- Rb₃NaAg₂Sb₂ (Pm): r2SCAN+rVV10 electron density of states mass 0.43 m_e, effective density of conduction states at 300 K 7.1e+18 per cm³, distance to the next conduction band 0.35 eV, hole mass 2.7 m_e, hole density of states mass 3.5 m_e, effective density of valence states at 300 K 1.6e+20 per cm³
- SrGaTeO₅ (C2/c): r2SCAN meta-GGA plasma frequency 1.40 eV, rms Fermi velocity 3.64 ×10⁵ m/s, resistivity times mean free path 99.1 ×10⁻¹⁶ Ω m², lowest plasma frequency 0.68 eV, highest plasma frequency 2.16 eV, resistivity times mean free path along best axis 46.3 ×10⁻¹⁶ Ω m²
- Sr2Ca6Pt (Fm-3m): r2SCAN meta-GGA log moment slope with log volume 2.21, hydrostatic bulk modulus 17.6 GPa
- Ba2Au3InGa4 (P-4m2): r2SCAN meta-GGA calculated band gap 0.00 eV
- Ca₃AlTi₂Si₃O₁₄F (P1̄): r2SCAN meta-GGA formation energy -3.36 eV/atom
- LiLa₂WO₆ (P2₁/c): r2SCAN+U nearest neighbours (W–O) 1.97 Å, nearest neighbours (Li–O) 2.12 Å, nearest neighbours (La–O) 2.39 Å
- MgGa₂P₂ (P6₃/mmc): r2SCAN meta-GGA states at the Fermi level 0.052 per eV per atom
- RbSn₂Cl₅ (I4/mcm): r2SCAN+rVV10 shifted to the HSE06 gap refractive index at 589 nm (across c) 2.16, refractive index at 589 nm (along c) 2.06
- Y₃Mg₃Au₂Ga (P6̄2m): r2SCAN meta-GGA colour CIELAB (L*) 82, colour CIELAB (a*) 1, colour CIELAB (b*) 1, colour CIELAB (C*) 1
- ZnTa₂(P₂O₇)₃ (P2₁/c): r2SCAN + spin-orbit coupling valence spin splitting 0.00 meV, valence spin splitting coefficient α 0.00 eV Å, conduction spin splitting 0.00 meV, conduction spin splitting coefficient α 0.00 eV Å
- D019 La₃Al: r2SCAN meta-GGA states at the Fermi level 1.15 per eV per atom
- DyNi₄Cd (F4̄3m): r2SCAN meta-GGA unscreened plasma energy of free electrons 3.42 eV, lowest plasmon 8.99 eV, plasmonic quality −ε1/ε2 at 633 nm 0.61, sunlight absorbed by an opaque piece 38 %, daylight through a 10 nm film 29 %, mean interband ε2 from 800 to 2500 nm 51